Calculations on tricarbonyl(trimethylenemethane)ruthenium adsorbed on a full inhibitor layer of (dimethylamino)trimethylsilane (bound by SiMe3(NMe2) + H* → SiC3H9* + C2H7N; 2.8 per nm²) on Cu2O(100) with 5.6 bridging OH per nm² (a model of copper's native oxide) (1.43 nm² cell, gas at 10 Pa) with transition-state theory on HSE06-D3(BJ)//r2SCAN+rVV10 (remark: not checked against measurements; with estimated vibrations) yield a log10 of the fractional coverage of physisorbed or chemisorbed intact molecules in equilibrium with the gas at 250 °C, not counting reactions of -10.9. Calculations on a recoiling C atom in silicon carbide in F4̄3m (4-fold coordinated by Si, 184 atoms in the cell, 0 K, knock-on direction ≈3° from [110] and 33° from an outward bond vector, C atom 3.1 Å ahead and 0.2 Å off that line) with r2SCAN molecular dynamics (remark: not checked against measurements) yield a stored energy of the relaxed damage for a recoil energy of 24.8 eV of 7.70 eV, a stored energy of the relaxed damage for a recoil energy of 27.1 eV of 11.72 eV and a stored energy of the relaxed damage for a recoil energy of 29.7 eV of 11.62 eV. With ωB97M-V//r2SCAN+rVV10, we obtain for the reaction WF6 → WF5* + F* on amorphous Al₂O₃ with 7.2 OH/nm² (1.11 nm² periodic slab model) (remark: not checked against measurements; one patch of a glass that a learned potential made; other bonds change too; the slab has a lower form) a final-state energy with products adsorbed, relative to reactants at infinite separation of -1.69 eV. With transition-state theory on optB88-vdW//r2SCAN+rVV10, we obtain for the reaction Ru(tmm)(CO)3 → C7H5O3Ru* + H* (by C-H scission; Ru(tmm)(CO)3 = tricarbonyl(trimethylenemethane)ruthenium) at a full inhibitor layer of acetylacetone (enol) (bound by Hacac → C5H7O2* + ½ H2; 2.5 per nm²), less one molecule per cell, on pristine Ru(0001) (10 Pa gas pressure, 1.57 nm² cell) (remark: not checked against measurements; from a constrained structure, not a true saddle; the rate leaves out the wait in a deeper state, so may be far too fast; the top may be a constrained point on the way into the layer; with estimated vibrations) an Arrhenius Ea of the reaction from the adsorbed state at 250 °C of 0.28 eV, a log10 of the first-order rate constant for reaction of the adsorbed species, in s⁻¹, at 250 °C of 10.1, a lg(k_rev/s⁻¹), T = 250 °C of -4.7 and a log10 of the reaction probability at 250 °C of -0.5. Calculations on RhSr₂ in Fm3̄m (geometry optimized at the r²SCAN level) with LAK + Boltzmann transport with a constant mean free path (remark: not checked against measurements; the lattice has imaginary phonons at 295 K in one or more functionals) yield a transverse ordinary magnetoresistance Δρ/ρ0 (three-axis mean, B × mean free path = 100 T·nm) of 0.38 %, a transverse ordinary magnetoresistance Δρ/ρ0 (three-axis mean, B × mean free path = 1000 T·nm) of 23 %, a three-axis-averaged longitudinal orbital magnetoresistance at Bλ = 100 T·nm of 0.62 % and a three-axis-averaged longitudinal orbital magnetoresistance at Bλ = 1000 T·nm of 27 %. With DFT-r2SCAN, we obtain for the point defect Sc_Ta in tantalum in Im3̄m (remark: the same calculation in PBEsol missed its lab check) a one third of the trace of the isotropic elastic dipole tensor, Tr(P)/3 (positive if the defect expands the lattice) of 4.6 eV. With DFT-PBEsol, we obtain for Be and Sn co-doped wurtzite AlN (12.5% and 12.5% of cation sites, respectively) (fully relaxed Al₃₆Be₆Sn₆N₄₈ supercell, one special quasi-random structure) a piezoelectrically stiffened longitudinal sound velocity along the c axis of 9.43 km s⁻¹. With DFT-r2SCAN, we obtain for an O vacancy with added F near the interface of amorphous Al2O3 on amorphous InGaZnO4 (1.6 Å into the amorphous InGaZnO4 from interface 2) (remark: one site in one model; includes a wider rearrangement of the stack; a lower structure may be missing; not checked against measurements) a binding energy of F relative to a free F atom (positive if bound), Fermi level at the VBM of amorphous InGaZnO₄ of 3.47 eV, a F binding energy with EF at midgap of a-InGaZnO₄ (free-atom reference, positive = bound) of 4.22 eV and an energy required to remove the F atom to a free atom, with the Fermi level at the CBM of amorphous InGaZnO₄ of 4.98 eV. With DFT-r2SCAN, we obtain for interstitial H in amorphous In-Ga-Zn oxide (In:Ga:Zn = 1:3:2) (charge -1, with H bonded to In at 1.80 Å, Zn at 2.19 Å, and 2.56 Å from the nearest O) (remark: a learned potential made the glass; this method's wavenumbers just missed their lab check) a top harmonic frequency among the H vibrations of 1408 1/cm and a Bader charge of H of -0.39 e. Calculations on CO₂ on (110)-oriented tetragonal MoSi₂ with a mixed Mo/Si terminating layer with r2SCAN+rVV10//rev-vdW-DF2 (remark: the same calculation in rev-vdW-DF2 missed its lab check on binding energies) yield a harmonic Gibbs free energy of adsorption at 10 Pa and 200 °C of 0.08 eV, a harmonic Gibbs free energy of adsorption at 10 Pa and 300 °C of 0.34 eV and a harmonic Gibbs free energy of adsorption at 10 Pa and 400 °C of 0.59 eV. With DFT-HSE06, we obtain for an interface-adjacent O vacancy in the SiO₂/4H-SiC(11̄00) heterostructure (layer: amorphous SiO₂, distance from interface 2: 1.2 Å, bonded atoms: 2 Si) (remark: one site in one model; this method missed its lab check) an A_iso(29Si) of the atom with the highest spin population, q = +1 of -207.2 MHz. With B2GP-PLYP-D3(BJ)//ωB97X-D3(BJ), we obtain for the gas-phase ion-pair formation e⁻ + InH2(NHtBu) → InH(NHtBu)⁺ + H⁻ + e⁻ (remark: not checked against measurements) a thermodynamic threshold (T = 0 K) of 8.61 eV. Calculations on aqueous Si-Cl hydrolysis on post-halogen-etch Si (Si(SiH₃)₃-Cl cluster) with H₃O⁺ as the acid (3 extra explicit H2O, [etchant] = 1 M, associative pathway) with ωB97M-V/SMD//B3LYP-D4 (remark: this method missed its lab check; probably too high, as the hydronium must stay beside the bond) yield a gas-phase electronic contribution to ΔG‡ at 25 °C of 94.9 kJ mol⁻¹, a solvation part of ΔG_act (continuum model, T = 25 °C) of -84.7 kJ mol⁻¹, a contribution of the zero-point energy change to the free energy of activation at 25 °C of 6.7 kJ mol⁻¹, a thermal contribution to the activation enthalpy (excluding zero-point energy) at 25 °C of -6.2 kJ mol⁻¹ and a −TΔS‡ at 25 °C of 67.5 kJ mol⁻¹. With r2SCAN+rVV10//rev-vdW-DF2, we obtain for the reaction Si(CH3)2(OH)* → Si(CH3)(OH)* + CH3* on Mo(110) (remark: not checked against measurements) a ΔE_rxn (species adsorbed separately) of -0.41 eV. With DFT-r2SCAN, we obtain for a Zn atom (bonded to 4 O; 2.42 Å from the defect) at an O vacancy holding one H (charge +1; as H on metal; the missing O was bonded to 1 In and 3 Zn; nearest metals Zn at 1.7 Å, In at 2.2 Å, Zn at 2.4 Å, Zn at 2.5 Å and In at 3.3 Å) in amorphous In-Zn oxide (In:Zn = 1:1) (remark: such values missed their lab check; a learned potential made the glass) a C_Q (e²qQ/h) of ⁶⁷Zn of -15.7 MHz and an asymmetry ηQ of the quadrupole coupling tensor of 0.81. Calculations on a Zn atom (neighbours O at 1.93, 2.00 and 2.03 Å; H at 1.60 Å; nearest metal Ga at 2.90 Å; 1.6 Å from the defect) at interstitial H (charge -1; as H on metal; nearest metals Zn at 1.6 Å, Zn at 1.9 Å, Ga at 2.2 Å, Ga at 3.0 Å and Ga at 3.1 Å) in a-GaZnO (Ga:Zn = 1:1) with DFT-r2SCAN (remark: not checked against measurements; a learned potential made the glass; usually not the lowest form at this charge; without the cell's charged background, about 0.2 eV higher per unit of positive charge; with the core hole its sign may differ) yield an initial-state Zn 1s core-level shift (CLS) from the mean Zn binding energy in the defect-free film of 0.36 eV and a defect-induced initial-state shift in the Zn 1s binding energy of the same atom of -0.19 eV. With unimolecular rate theory on CCSD(T)//PBE0-D3(BJ), we obtain for gaseous WO2I (10 Pa diluted in 100 Pa N₂) (remark: the same calculation in ωB97M-V missed its lab check on main-group rates) a log10 of the upper limit to the total single-step unimolecular decomposition rate in s⁻¹ at 100 °C of -31.0, a log10 of the upper limit to the total single-step unimolecular decomposition rate in s⁻¹ at 200 °C of -21.9, a log10 of the upper limit to the total single-step unimolecular decomposition rate in s⁻¹ at 300 °C of -16.0 and a log10 of the upper limit to the total single-step unimolecular decomposition rate in s⁻¹ at 400 °C of -12.0. Calculations on a T-phase (P42/nmc) ZrO₂ (112) film with 8 layers of metal ions and vacuum on both sides (Miller indices referred to a 3.6 × 3.6 × 5.2 Å cell, 1 HF adsorbed per 37 Å² surface cell on each side) with r2SCAN+rVV10 (remark: not checked against measurements; it may have no barrier to the lower form; sensitive to the arrangement of H; only metastable; the k-mesh can miss a band edge) yield an ionization energy averaged over both surfaces of 8.30 eV, an electron affinity χ (two-surface average) of 3.82 eV and a calculated E_gap (counting any surface states) of 4.48 eV. With HSE06-D3(BJ)//r2SCAN+rVV10, we obtain for the etch step (*O)2Si(OH)2 + HF(g) + H2O(g) → (*O)SiF(OH)2 + *OH + H2O(g) (HF breaking the Si-O back bond, with H2O as the proton's relay) on OH-terminated α-quartz SiO₂(0001) (9.7 geminal silanols/nm²) (in-plane supercell area: 1.44 nm2) (remark: not checked against measurements; a better way to the gas may need less) a reaction energy of the product desorption step of 0.61 eV. With transition-state theory on r2SCAN+rVV10, we obtain for the reaction Mo(PhEt)2 → C16H19Mo* + H* (by C-H scission; Mo(PhEt)2 = bis(ethylbenzene)molybdenum) at a full inhibitor layer of (dimethylamino)trimethylsilane (bound by SiMe3(NMe2) → SiC5H14N* + ½ H2; 2.0 per nm²), less one molecule per cell, on pristine W(110) (10 Pa gas pressure, 1.48 nm² cell) (remark: not checked against measurements; with estimated vibrations) an Arrhenius Ea of the reaction from the adsorbed state at 250 °C of 0.08 eV, a base-10 logarithm of the Arrhenius A factor for reaction from the adsorbed precursor state in s⁻¹ at 250 °C of 13.1, a log10 of the first-order rate constant for reaction of the adsorbed species, in s⁻¹, at 250 °C of 12.3 and a lg(k_rev/s⁻¹), T = 250 °C of 3.3. With r2SCAN+rVV10, we obtain for the reaction O-H* + SiHCl3 → O-SiHCl2* + HCl (first ligand exchange) on amorphous InGaZnO4 with 6.9 OH per nm² (1.16 nm² cell) (remark: not checked against measurements; includes a rearrangement of the surface; one patch of a glass that a learned potential made; other bonds change too) an E(pre-reaction complex) − E(surface) − E(gas-phase reactant) of -1.35 eV. With RPBE on r2SCAN geometries, we obtain for Ni on C's site in Mo2C in Pbcn (rich limits set by the pure elements or spontaneous vacancies, ignoring other compounds) (remark: not checked against measurements) a solution energy of Ni under Mo-rich conditions, relative to bulk Ni of 3.25 eV and a solution energy of Ni under C-rich conditions, relative to bulk Ni of 3.80 eV. Calculations on the reaction O-H* + AlMe2Cl → O-AlMeCl* + CH4 (first ligand exchange) on hydroxylated monoclinic HfO2(-111), with 2.3 terminal OH and 2.3 bridging OH per nm² (computational cell spanning 1.31 nm^2) with rev-vdW-DF2//r2SCAN+rVV10 (remark: r2SCAN+rVV10 missed its lab check on barriers) yield an activation energy from the adsorbed state of 0.62 eV, a transition-state energy relative to the separated reactants of -1.58 eV and an Ea,rev (from adsorbed products) of 1.68 eV. With r2SCAN-D4//ωB97X-D3(BJ), we obtain for the gas-phase dissociative ionization e⁻ + C2H5Cl → CH2Cl + CH3⁺ + 2 e⁻ (parent molecule: chloroethane) a thermodynamic threshold (T = 0 K) of 13.55 eV.